Calculations on the neutral Ca_Ba defect in BaCaO6Sn2 in Pmn21, no. 31 (vs. pure elements, 40 atoms/cell) with DFT (PBEsol) yield a defect formation energy of -0.1 eV.
Calculations on Br2ClRb in Cm, no. 8 with DFT (PBEsol) yield a mean electron mass of 0.77 electron masses.
With hybrid DFT (HSE06), we obtain for CuLaPdY in F-43m, no. 216 (remark: doubtful) a mean Fermi velocity of 5.089 10⁵ m/s.
Calculations on the Rh_Ti defect in NTi (1 in every 16 substituted) with DFT (r2SCAN) yield a lattice constant a of 4.248 Å, a mean distance from the doped site to its 6 nearest neighbours of 2.162 Å and a change in volume per atom of 0.581 %.
With hybrid DFT (HSE06), we obtain for the neutral V_N defect (site 2 of 7) in Al4AsGa4N7 in Cm, no. 8 (vs. pure elements, 32 atoms/cell) (remark: doubtful: it includes the strain energy of another functional's geometry) a defect formation energy of 3.4 eV.
Calculations on N8SiSn5 in R-3m, no. 166 with PET-OMAD-S+D3(BJ) (machine-learned potential) yield a volume of 12 Å³ per atom.
With hybrid DFT (HSE06), we obtain for Ag4Sr(100) in I4/mmm, no. 139 (8.6 Å thick layer) (remark: doubtful: it includes the strain energy of another functional's geometry) a surface energy of 0.6 J/m².
With GAM, we obtain for AsGa2InP2 in P3m1, no. 156 a computed widest gap near the Fermi level of 0.678 eV and a computed gap between filled and empty levels of 0.678 eV.
With DFT (r2SCAN), we obtain for Al2AsGa4P4Sb in Cmmm, no. 65 an energy of formation of 0.0 eV per atom.
Calculations on the Rh_Fe defect in L12 FePt3 in Pm-3m, no. 221 (1 in every 8 substituted) with PBEsol+DMFT (remark: not the ground state) yield a largest lasting moment of a d shell in the paramagnet of 2.934 μB and a largest instantaneous moment of a d shell of 3.067 μB.
With hybrid DFT (HSE06), we obtain for Sn2GeSi in P-6m2 a density of states within about 0.4 eV of the Fermi level of 0.020 states/eV per atom.
Calculations on PtZn2Zr(110) in F-43m, no. 216 (6.7 Å thick layer) with DFT (LDA) yield a computed band gap of 0.0 eV.
With hybrid DFT (HSE06), we obtain for CaFeGe2Ir in I-4m2, no. 119 (remark: doubtful: it includes the strain energy of another functional's geometry) an energy of formation of -0.4 eV per atom.
With rev-vdW-DF2, we obtain for the Ge_Sb defect in Ba2Mg4SbSn3 in P-4m2, no. 115 (1 in every 4 substituted) (remark: doubtful) a density of states within about 0.4 eV of the Fermi level of 0.250 states/eV per atom.
Calculations on the Mg_Zn defect (site 2 of 2) in CaZn in P63/mmc, no. 194 (1 in every 16 substituted) with hybrid DFT (HSE06) yield a density of states within about 0.4 eV of the Fermi level of 0.631 states/eV per atom.
With DFT (r2SCAN), we obtain for Bi4Sc5Se in I4/mmm, no. 139 a volume of 26 Å³ per atom.
Calculations on AlAsInSb(11-20) in P3m1, no. 156 (6.5 Å thick layer) with DFT (r2SCAN) yield an electron affinity of 4.4 eV.
Calculations on the neutral V_Si defect in BaMgSi in Pnma, no. 62 (vs. pure elements, 24 atoms/cell) with r²SCAN-L (remark: doubtful: it includes the strain energy of another functional's geometry) yield a defect formation energy of 2.1 eV.
Calculations on a neutral Ag vacancy (site 2 of 4) in Ag8Al3 in C2/m (33-atom cell) with DFT (r2SCAN) yield a density of states within about 0.4 eV of the Fermi level of 0.267 states/eV per atom.
Calculations on Ba2ClN2 in C2/c, no. 15 with DFT (r2SCAN) yield a mean distance from Cl to its 6 nearest neighbours of 3.303 Å.
With hybrid DFT (HSE06), we obtain for the neutral V_Ti defect in C5Hf2NbTi2 in R-3m, no. 166 (vs. pure elements, 40 atoms/cell) (remark: doubtful: it includes the strain energy of another functional's geometry) a defect formation energy of 9.1 eV.
Calculations on MgNaSb in P4/nmm, no. 129 with hybrid DFT (HSE06) yield a computed widest gap near the Fermi level of 1.585 eV and a computed gap between filled and empty levels of 1.585 eV.
Calculations on the (110) surface of Co2AlSi in Fm-3m (3.9 Å film) with hybrid DFT (HSE06) (remark: doubtful) yield a work function of 4.5 eV.
With hybrid DFT (HSE06), we obtain for a (010) surface slab of Ga3Mg2Ni (thickness ≈ 8 Å, indices referred to the ordered cell, Li substituted for the outermost Mg) a computed band gap of 0.0 eV.
Calculations on the (10-11) surface of IrPt3Ni3 in R-3 (11.0 Å film) with DFT (r2SCAN) yield a surface energy of 2.2 J/m².
With hybrid DFT (HSE06), we obtain for the Si_Ga defect in GaIn3P2Sb2 in R3m, no. 160 (1 in every 4 substituted) a density of states within about 0.4 eV of the Fermi level of 0.130 states/eV per atom.
Calculations on BiPd2Sr(100) in Pna21, no. 33 (11.6 Å thick layer) with DFT (PBEsol) yield a surface energy of 0.7 J/m².
With DFT (r2SCAN), we obtain for As4BeCdSn2(100) in I-4, no. 82 (5.8 Å thick layer) an electron affinity of 4.2 eV.
With DFT (r2SCAN), we obtain for Mo3Si4Zr2 in P21/c, no. 14 a density of states within about 0.4 eV of the Fermi level of 0.545 states/eV per atom.
With DFT (r2SCAN), we obtain for Al2As3Ga6P4Sb in Cm, no. 8 an energy of formation of -0.5 eV per atom.
Calculations on GeHf2 in I4/mcm, no. 140 with optB88-vdW yield a density of states within about 0.4 eV of the Fermi level of 0.407 states/eV per atom.
With hybrid DFT (HSE06), we obtain for a neutral Zn-on-Y antisite in YNi2Zn3 in P6/mmm (36-atom cell) a density of states within about 0.4 eV of the Fermi level of 0.451 states/eV per atom.